rVV10 run on strontium silver arsenide Sr4AgAs (P2/m) finished: lowest optical phonon frequency at Γ (imaginary shown as negative) = 37.06 cm-1
PBEsol+D3 run on BaSrTeBr2 (P2/m) finished: formation energy = -2.3 eV per atom